First-principles data

Calculations on cubic sodium oxide Na2O (space group Fm-3m, No. 225) (uniaxial strain ε = -1.2% along [111]) with LDA yield a frequency of the lowest Γ-point optical mode (negative values denote imaginary frequencies) of 253.6 cm⁻¹, a mean high-frequency relative permittivity of 3.124 and an isotropically averaged refractive index n(λ → ∞) of 1.767.